CaFeO₆Ti₂ in P4₂/nmc by r2SCAN+U => Fe 3d orbital occupancy per atom 6.1, occupied Fe 3d band center relative to the valence band maximum -3.61 eV, Ti 3d orbital occupancy per atom 1.9, occupied Ti 3d band center relative to the valence band maximum -4.71 eV, O 2p orbital occupancy per atom 5.1, occupied O 2p band center relative to the valence band maximum -3.84 eV
RaScF5 in Cmcm by DFT-r2SCAN => c-axis hole effective mass 0.79 m0, hole effective mass along the a axis 23 m0, hole effective mass along b 26 m0
La₂Ni₃RuSi₄ in P4̄m2 by DFT-r2SCAN => mean Bader effective charge Q_B of La 1.52 e, mean Bader effective charge Q_B of Ni -0.65 e, mean Bader effective charge Q_B of Ru -1.02 e, mean Bader effective charge Q_B of Si -0.02 e
Mg(VO)2(PO4)2 in C2/m by r2SCAN+U => first-order pressure coefficient of the electronic gap -6.9 meV/GPa, calculated ∂E_g/∂(ln V) 0.39 eV, calculated hydrostatic deformation potential of the lowest direct gap (dE/d ln V) 0.27 eV, d ln M/d ln V 0.17, K 55.9 GPa
LaMg₂Ni₉ in R3̄m by DFT-r2SCAN => ρλ along the worst axis 19.0 ×10⁻¹⁶ Ω m², transport spin polarization 21 %
Cd₂OS in Cm by DFT-r2SCAN => shear modulus μ 15.8 GPa, Young's modulus E 43.9 GPa, Poisson's ratio σ 0.39, calculated density 5.64 g/cm³, K 64.9 GPa, universal elastic anisotropy index 2.3
Cl₆K₂LaRb in R3 by DFT-HSE06 => calculated E_g (direct) 6.81 eV, calculated band gap with SOC 6.67 eV
Br₂GeSr₄Te in P2/m by r2SCAN+rVV10 => calculated E_g (direct) 0.22 eV, calculated band gap with SOC 0.22 eV